First-principles data

## hydroxylated hexagonal La2O3(0001), with 10.0 OH per nm², O atom (in C2H3O2; bonded to C, and to 2 La of the surface; accepting an H bond from O) of the adsorbed product of the step OH* + AcOH → OAc* + H2O, coverage 0.83 per nm²
r²SCAN ΔSCF on r²SCAN+rVV10 geometries results
remark: its lab check passed, but had no case like this; one of several forms of this termination; the surface is metastable, as it has a lower form; the substrate's O line converged slowly; the product may have lower forms; a little less sure, as it converged slowly
O 1s core-level shift with respect to the substrate line: 3.56 eV
O 1s XPS shift due to final-state effects, measured from the substrate's own peak: 1.40 eV

## hydroxylated monoclinic ZrO2 (-111) facet with 4.5 μ-OH groups per nm², O atom (in C6H17HfN2O; bonded to H and Hf, and to Zr of the surface) of the adsorbed product of the step O-Hf(NEtMe)3* + H2O → O-Hf(NEtMe)2(OH)* + HNEtMe (earlier: Hf(NEtMe)4 binds at O-H and loses NEtMe as HNEtMe), 0.75 nm⁻² coverage
r²SCAN ΔSCF on r²SCAN+rVV10 geometries results
remark: not checked against measurements; the product may have lower forms
O 1s core-level shift with respect to O bound to 2 H atoms in gaseous H2O: -3.12 eV
initial-state contribution to the oxygen 1s chemical shift from oxygen with 2 bonded hydrogen neighbours in H2O vapour: 0.18 eV
screening term in ΔEB(O 1s) relative to O bound to 2 H in H2O(g): -3.30 eV

## amorphous In-Ga oxide (In:Ga = 1:1), O atom (neighbours In at 2.06 Å (which has 5 O), In at 2.06 Å (5 O), In at 2.11 Å (6 O); 2.77 Å from the defect) at an O vacancy (charge 0; the missing O was bonded to 3 In and 1 Ga; nearest metals Ga at 1.5 Å, In at 2.0 Å, In at 2.4 Å, In at 2.5 Å and Ga at 3.5 Å)
LAK ΔSCF on r²SCAN geometries results
remark: not checked against measurements; a learned potential made the glass
O 1s binding energy relative to the average for oxygen in the defect-free film: -0.30 eV

## Al2O3 (amorphous) on Ga2O3(-201) (β phase), O atom (bonded to 3 Ga at 1.86 to 2.05 Å; 2.1 Å from the defect's centre; 1.6 Å into the β-Ga2O3 from the interface) at an O vacancy (charge +2; 3.1 Å into the β-Ga2O3 from the interface) in a stack
r²SCAN ΔSCF on HSE06 geometries results
remark: atoms' shifts narrowly missed their lab check; one small model of the interface; the glass has partly ordered
core-level O 1s binding-energy shift relative to the mean line inside the β-Ga2O3 without the defect: 0.71 eV

## HfO2/SiO2 (IL)/Si(110), O atom (bonded to 4 Hf at 2.11 to 2.66 Å; 2.2 Å from the defect's centre; 1.7 Å into the amorphous HfO2 from the SiO2/HfO2 interface nearest the channel's upper face) at an O vacancy (charge +2; 3.5 Å into the amorphous HfO2 from the SiO2/HfO2 interface nearest the channel's upper face) in a stack
HSE06 ΔSCF results
remark: atoms' shifts narrowly missed their lab check; one small model of the interface; includes a wider rearrangement of the stack; atoms move off their sites; the defect has rebonded away from its first site
O 1s BE shift vs. the same atom without the defect: 0.37 eV

## amorphous Al2O3 on amorphous SiO2, O atom (bonded to 1 Si at 1.68 Å and 2 Al at 1.89 to 1.91 Å; 2.6 Å from the defect's centre; 0.2 Å into the amorphous SiO2 from the interface) at an O vacancy with added H (charge +1; 1.1 Å into the amorphous Al2O3 from the interface) in a stack
PBEsol ΔSCF on HSE06 geometries results
remark: atoms' shifts narrowly missed their lab check; one small model of the interface
O 1s BE shift vs. the same atom without the defect: 0.94 eV
ΔEB^initial(O 1s) vs. the same atom without the defect: 1.03 eV
O 1s ΔBE, final-state part (with defect minus without, same atom): -0.09 eV

## amorphous mixed oxide of indium, gallium and zinc in the atomic proportions 2:1:3, hydroxyl's O at an O vacancy holding two H (charge +2)
LAK ΔSCF on r²SCAN geometries results
remark: a learned potential made the glass; without the cell's charged background, about 0.2 eV higher per unit of positive charge; some sites include a lasting rearrangement of the glass
average O 1s chemical shift from the mean oxygen binding energy in the defect-free film (7 sites): 1.67 eV
Eb(O 1s, lowest of 7 sites) − Eb(O 1s, defect-free film mean): 1.21 eV
shift in O 1s core-electron binding energy (ΔCEBE) from the O average of the film without defects, maximum of 7 sites: 2.11 eV

## amorphous indium-gallium oxide (2:1 In:Ga), O atom (neighbours Ga at 1.93 Å (which has 5 O), In at 2.08 Å (5 O), Ga at 2.21 Å (4 O), In at 2.40 Å (6 O); 3.01 Å from the defect) at interstitial H (charge -1; as H on metal; nearest metals Ga at 1.6 Å, In at 2.1 Å, Ga at 3.0 Å, Ga at 3.1 Å and Ga at 3.4 Å)
r²SCAN ΔSCF results
remark: not checked against measurements; a learned potential made the glass; usually not the lowest form at this charge; without the cell's charged background, about 0.2 eV higher per unit of positive charge
O 1s binding energy relative to the average for oxygen in the defect-free film: -0.36 eV

## β-Si3N4(0001) with 6.0 Si-H and 6.0 NH per nm², O atom (in HO2; bonded to H and O; donating an H bond to N) of reacted O2 (turned into HO2 (with H from the slab, on Si)), 0.67 nm⁻² coverage
PBEsol ΔSCF on r²SCAN+rVV10 geometries results
remark: not checked against measurements; other products may be lower; less sure, as electrons probably drifted into a level that the hole pulls down
O 1s core-level shift with respect to O bound to 2 H atoms in gaseous H2O: -2.49 eV

## chlorinated monoclinic HfO2(-111), with 2.3 terminal Cl and 6.9 bridging Cl per nm², O atom (bonded to H and C; donating an H bond to Cl) of intact adsorbed HCOOH, coverage 0.76 per nm²
HSE06 ΔSCF on r²SCAN+rVV10 geometries results
remark: not checked against measurements
ΔBE(O 1s) vs. O bonded to H and C in HCOOH(g): -0.56 eV

## amorphous indium-gallium oxide (1:5 In:Ga), O atom (neighbours Ga at 1.86 Å (which has 4 O), Ga at 1.87 Å (4 O), Ga at 1.89 Å (4 O)), melt-quench model no. 5, without defects
HSE06 ΔSCF on r²SCAN geometries results
remark: not checked against measurements; a learned potential made the glass
O 1s binding energy relative to the average for oxygen in the defect-free film: 0.61 eV

## amorphous mixed oxide of indium, gallium and zinc in the atomic proportions 1:4:1, O atom (neighbours Ga at 1.84 Å (which has 4 O), Ga at 1.87 Å (5 O), In at 2.19 Å (5 O)), melt-quench model no. 4, without defects
HSE06 ΔSCF on r²SCAN geometries results
remark: not checked against measurements; a learned potential made the glass
O 1s binding energy relative to the average for oxygen in the defect-free film: 0.08 eV

## amorphous indium-zinc oxide (1:2 In:Zn), hydroxyl's O at an O vacancy holding two H (charge +2)
LAK ΔSCF on r²SCAN geometries results
remark: a learned potential made the glass; without the cell's charged background, about 0.2 eV higher per unit of positive charge
average O 1s chemical shift from the mean oxygen binding energy in the defect-free film (7 sites): 1.61 eV
Eb(O 1s, lowest of 7 sites) − Eb(O 1s, defect-free film mean): 1.00 eV
shift in O 1s core-electron binding energy (ΔCEBE) from the O average of the film without defects, maximum of 7 sites: 2.12 eV

## hydroxylated α-Al2O3(0001), with 15.3 bridging OH per nm², O atom (in a molecule with no bond to the surface; bonded to C and Si; accepting 2 H bonds from O) of intact adsorbed SiMe3(OMe), coverage 0.73 per nm²
PBEsol ΔSCF on r²SCAN+rVV10 geometries results
remark: not checked against measurements
core-level O 1s binding-energy shift (relative to O bonded to C and Si in gaseous SiMe3(OMe)): -0.59 eV

## bixbyite Y2O3, Al-for-Y substitution paired with a Hf-for-Y substitution, charge -1, on the Y site with 6 O at 2.25 to 2.33 Å and the Y site with 6 O at 2.28 Å, atom: O with 1 Hf at 1.97 Å and 2 Y at 2.20 to 2.29 Å, 2.0 Å from the defect
HSE06 ΔSCF on r²SCAN geometries results
remark: such values missed their lab check
O 1s core-level shift (CLS) referenced to the ideal bulk crystal: -0.75 eV

## Al2O3 on (0001) GaN, O atom (bonded to 3 Al at 1.81 to 1.97 Å; 1.6 Å from the defect's centre; 3.4 Å into the amorphous Al2O3 from the interface at the N face (000-1) of GaN) at interstitial H (charge +1; 2.1 Å into the amorphous Al2O3 from the interface at the N face (000-1) of GaN) in a stack
PBEsol ΔSCF on HSE06 geometries results
remark: atoms' shifts narrowly missed their lab check; one small model of the interface; the glass has partly ordered; includes a wider rearrangement of the stack
O 1s core-level shift with respect to the mean binding energy in the interior of a-Al2O3 without the defect: 0.73 eV
oxygen 1s chemical shift excluding final-state screening, referred to the average photoemission line inside the amorphous Al2O3 film without the defect: 0.91 eV
core-hole relaxation contribution to the O 1s chemical shift vs. the defect-free a-Al2O3 interior average: -0.18 eV

## amorphous HfO2 on amorphous InGaZnO4, O atom (bonded to 1 H at 0.99 Å and 3 Hf at 2.13 to 2.67 Å; bonded to the added H; 2.6 Å into the amorphous HfO2 from the interface) at interstitial H (charge +1; 1.7 Å into the amorphous HfO2 from the interface) in a stack
HSE06 ΔSCF results
remark: atoms' shifts narrowly missed their lab check; one small model of the interface
O 1s core-level shift with respect to the mean binding energy in the interior of a-HfO2 without the defect: 1.71 eV

## amorphous indium-zinc oxide (2:1 In:Zn), O atom (neighbours Zn at 1.88 Å (which has 4 O), In at 2.09 Å (5 O), In at 2.13 Å (6 O); 3.49 Å from the defect) at an O vacancy (charge +2; the missing O was bonded to 3 In; nearest metals In at 2.1 Å, In at 2.5 Å, In at 2.8 Å, Zn at 3.0 Å and Zn at 3.3 Å)
r²SCAN ΔSCF results
remark: not checked against measurements; a learned potential made the glass; includes a lasting rearrangement of the glass; without the cell's charged background, about 0.2 eV higher per unit of positive charge
O 1s binding energy relative to the average for oxygen in the defect-free film: -0.23 eV

## HfZrO4 (Pc, monoclinic), Sc-for-Hf substitution paired with a vacant O site, polar orthorhombic phase, Hf and Zr in alternate (001) planes, charge +1, on the O site with 2 Hf at 2.04 to 2.13 Å and 1 Zr at 2.17 Å, atom: O with 1 Hf at 2.05 Å, 1 Sc at 2.13 Å and 1 Zr at 2.18 Å, 2.1 Å from the defect
r²SCAN ΔSCF results
remark: such values missed their lab check
O 1s binding energy shift with respect to the corresponding site in the pristine bulk: 0.12 eV
O 1s BE shift referenced to the mean over O sites in the pristine host: -0.10 eV
initial-state O 1s binding-energy shift with respect to the corresponding site in the pristine crystal: 0.25 eV
ΔEB(O 1s) due to final-state effects (vs. the same site in the pristine host): -0.13 eV

## wurtzite (B4) ZnO with a bare (10-10) surface, O atom (in CHO2; bonded to C, and to Zn of the surface; one of 2 alike) of reacted HCOOH (split into CHO2 (on Zn) and H (on O)), 0.75 nm⁻² coverage
HSE06 ΔSCF on r²SCAN+rVV10 geometries results
remark: not checked against measurements; other products may be lower
O 1s core-level shift (CLS) from the line of O bound to C in gas-phase HCOOH: -1.60 eV

## HfO2/SiO2 gate stack on Si0.5Ge0.5(001) biaxially strained to Si, O atom (bonded to 2 Si at 1.61 to 1.64 Å with an angle of 124°; 2.4 Å into the amorphous SiO2 from the SiO2/HfO2 interface nearest the channel's lower face) in a stack
r²SCAN ΔSCF on HSE06 geometries results
remark: atoms' shifts narrowly missed their lab check; one small model of the interface; the alloy is an ordered stand-in
O 1s CLS (ref. mean BE inside a-SiO2 on the upper channel surface): -0.30 eV

## orthorhombic Hf0.5Zr0.5O2(100) on amorphous SiO2, O atom (bonded to 1 Si at 1.62 Å, 1 Hf at 2.07 Å and 1 Zr at 2.45 Å; 3.1 Å from the defect's centre; 0.1 Å into the orthorhombic Hf0.5Zr0.5O2 from the interface) at an O vacancy with added F (charge -1; 0.7 Å into the orthorhombic Hf0.5Zr0.5O2 from the interface) in a stack
PBEsol ΔSCF on HSE06 geometries results
remark: atoms' shifts narrowly missed their lab check; one small model of the interface; the alloy is an ordered stand-in
O 1s CLS referenced to the mean line inside the orthorhombic Hf0.5Zr0.5O2 without the defect: 0.05 eV
ground-state part of the O 1s core-level binding-energy shift vs. the average line in pristine orthorhombic Hf0.5Zr0.5O2: -0.54 eV
final-state part of the O 1s CLS vs. the mean line in the interior of defect-free o-Hf0.5Zr0.5O2: 0.59 eV

## amorphous HfO2 on amorphous InGaZn4O7, O atom (bonded to 2 Zn at 2.04 to 2.12 Å, 1 Hf at 2.06 Å and 1 In at 2.34 Å; 2.3 Å from the defect's centre; 1.0 Å into the amorphous InGaZn4O7 from the interface) at an O vacancy (charge 0; 0.6 Å into the amorphous InGaZn4O7 from the interface) in a stack
r²SCAN ΔSCF on HSE06 geometries results
remark: atoms' shifts narrowly missed their lab check; one small model of the interface
O 1s core-level shift with respect to the mean binding energy in the interior of a-InGaZn4O7 without the defect: -0.72 eV

## W(110) surface with a 1/2 ML (2×1) oxygen overlayer in threefold sites, O atom (bonded to 3 W of the surface) of reacted HCOOH (split into CH2O (on W) and O (on W)), 0.88 nm⁻² coverage
RPBE ΔSCF on r²SCAN+rVV10 geometries results
remark: not checked against measurements; other products may be lower
ΔBE(O 1s) vs. O bonded to C in HCOOH(g) (adsorbate-free surface work function Φ added): -3.53 eV

## W(110)–amorphous SiO2–W(110) junction with O added at an areal density of 1.8 nm⁻², O atom (bonded to 1 Si at 1.60 Å and 1 Al at 1.72 Å with an angle of 123°; bonded to the added Al; 4.2 Å into the amorphous SiO2 from the electrode's outer plane) at Al on Si's site (3.0 Å into the amorphous SiO2 from the electrode's outer plane) in a stack
LAK ΔSCF on r²SCAN geometries results
remark: atoms' shifts narrowly missed their lab check; one small model of the interface; the stack has a lower, rebuilt form; includes a wider rearrangement of the stack; the shift's zero is unsure by a few tenths of an eV
EB(O 1s) − ⟨EB⟩(O 1s in defect-free amorphous SiO2, 3–5.5 Å from the metal): -1.29 eV

## Ga2O3 (amorphous), random atom, free of defects
LAK ΔSCF on r²SCAN geometries results
remark: not checked against measurements; a learned potential made the glass
average O 1s chemical shift from the mean oxygen binding energy in the defect-free film (64 sites): -0.04 eV
Eb(O 1s, lowest of 64 sites) − Eb(O 1s, defect-free film mean): -1.10 eV
shift in O 1s core-electron binding energy (ΔCEBE) from the O average of the film without defects, maximum of 64 sites: 0.95 eV
O 1s binding energy shift scatter (1σ, 64 sites): 0.49 eV
O 1s core-level shift (CLS) averaged over the 3 sites with 2 Ga as bonded neighbours and referenced to the mean O binding energy in the defect-free film: -0.74 eV
O 1s core-level shift (CLS) averaged over the 56 sites with 3 Ga as bonded neighbours and referenced to the mean O binding energy in the defect-free film: -0.01 eV

## amorphous mixed oxide of indium, gallium and zinc in the atomic proportions 5:1:6, O atom (neighbours Ga at 1.92 Å (which has 5 O), Zn at 2.02 Å (4 O), In at 2.20 Å (4 O), In at 2.21 Å (6 O); 3.21 Å from the defect) at an O vacancy holding one H (charge -1; as H on metal; the missing O was bonded to 2 In and 2 Zn; nearest metals Zn at 1.8 Å, In at 1.9 Å, In at 1.9 Å, Zn at 2.5 Å and Zn at 3.1 Å)
LAK ΔSCF on r²SCAN geometries results
remark: not checked against measurements; a learned potential made the glass; the structure isn't a minimum in HSE06; metals trap two of the electrons, and in HSE06 such forms are almost never as stable as charge +1; without the cell's charged background, about 0.2 eV higher per unit of positive charge
O 1s binding energy relative to the average for oxygen in the defect-free film: 0.76 eV

## α-cristobalite SiO2(101) with 4.9 Q³ silanols/nm², O atom (in C5H5MgO3; bonded to C and O; accepting an H bond from O; one of 2 alike) of the adsorbed product of the step O-Mg(C5H5)* + O3 → O-Mg(C5H5O3)* (earlier: MgCp2 binds at O-H and loses Cp as CpH), 0.61 nm⁻² coverage
r²SCAN ΔSCF on r²SCAN+rVV10 geometries results
remark: not checked against measurements; the product may have lower forms; less sure, as electrons probably drifted into a level that the hole pulls down
O 1s binding energy shift relative to O bonded to O in gas-phase O3: -3.55 eV
final-state contribution ΔE_final to the O 1s BE shift from O bonded to a neighboring O in gaseous O3: -2.10 eV

## HfO2/Si(001) interface, O atom (bonded to 4 Hf at 2.16 to 2.22 Å; 4.1 Å from the defect's centre; 3.5 Å into the amorphous HfO2 from the interface) at an O vacancy (charge 0; 1.0 Å into the amorphous HfO2 from the interface) in a stack
HSE06 ΔSCF results
remark: atoms' shifts narrowly missed their lab check; one small model of the interface
O 1s core-level shift with respect to the mean binding energy in the interior of a-HfO2 without the defect: 0.49 eV

## clean Ge(100)-p(2×2) surface with asymmetric dimers, O atom (bonded to Mo) of intact adsorbed MoOCl4, 0.78 nm⁻² coverage
PBEsol ΔSCF on r²SCAN+rVV10 geometries results
remark: not checked against measurements; at best metastable, as a reacted form is lower; less sure, as electrons probably drifted into a level that the hole pulls down
O 1s core-level shift (CLS) from the line of O bound to Mo in gas-phase MoOCl4: -2.46 eV

## OH-terminated anatase TiO2(001) (4.7 terminal OH nm⁻²), O atom (in C9H21O3Ti; bonded to C and Ti; accepting an H bond from O; one of 3 alike) of the adsorbed product of the step O-H* + Ti(OiPr)4 → O-Ti(OiPr)3* + iPrOH, 0.78 nm⁻² coverage
HSE06 ΔSCF on r²SCAN+rVV10 geometries results
remark: not checked against measurements; the real surface's full reconstruction is left out; the product may have lower forms
O 1s CLS relative to the O bonded to C and Ti in gas-phase titanium(IV) isopropoxide, Ti(OiPr)4: -0.10 eV

## pristine iridium (111) substrate, O atom (in O3Ru; bonded to Ru, and to Ir of the surface; one of 2 alike) of the adsorbed product of the step RuO4 → RuO3* + O*, 0.98 nm⁻² coverage
r²SCAN ΔSCF on r²SCAN+rVV10 geometries results
remark: not checked against measurements; the product may have lower forms
ΔBE(O 1s) vs. O bonded to Ru in RuO4(g) (adsorbate-free surface work function Φ added): -4.09 eV
O 1s BE shift, initial-state part (adsorbate-free surface WF added, reference: O bonded to Ru in gas-phase RuO4): -0.70 eV
electronic relaxation part of the work-function-corrected oxygen 1s XPS shift vs. O attached to Ru in RuO4 vapour (Φ of the adsorbate-free surface added): -3.39 eV